formula, symmetry, functional, result
KTlPuBr6, P-31c, r2SCAN+U, Pu local moment 4.04 μB; Br local moment -0.04 μB
Fe5RhPd4, P4/mmm, r2SCAN, Rh local moment 0.84 μB
Hf2MnFeIr2Al2, P-4m2, r2SCAN, Hf local moment 0.05 μB; Mn local moment 3.70 μB; Fe local moment -1.96 μB
Fe6Pd5Pt, Immm, r2SCAN, Pt local moment 0.44 μB
Fe12NiGe3, Pm-3m, r2SCAN, Ni local moment 0.54 μB; Ge local moment -0.08 μB
Li3CdF6, R3, r2SCAN, Cd local moment 0.18 μB
Tl3Cu2PdBr8, P-3m1, r2SCAN+rVV10, Cu local moment 0.03 μB; Pd local moment 0.28 μB
Ta4Nb3Fe, P4/mmm, r2SCAN, Fe local moment 1.89 μB